First-principles data

Compound  Space group  Theory  Remark  ΔHf [eV/atom]  experiment
Cu₆PbGa  Pmm2  PBEsol  -  0.06  -
Na₂CuP  Cmcm  PBEsol  -  -0.35  -
NiAl₃  C2/m  PBEsol  -  -0.23  NiAl3 (orthorhombic, Pnma): formation enthalpy = -36 kcal/mol (298 K)
TaNb3C3  R3m  PBE  -  -0.60  -
Mo2ReS6  P3m1  PBE+D3(BJ)  -  -0.79  -
CdSe  Fm3̄m  PET-MAD-S 1.6 (machine-learned potential)  -  -0.66  CdSe (α, P63mc): formation enthalpy = -141.9 kJ/mol (298.15 K, from vapour pressure at 813-1013 K, Knudsen effusion)
Ti₂N₂S  Cmc2₁  PBE  doubtful: it includes the strain energy of another functional's geometry  -1.22  -
NaAsNBr  R3m  r2SCAN+D3(BJ)  doubtful: it includes the strain energy of another functional's geometry  -0.31  -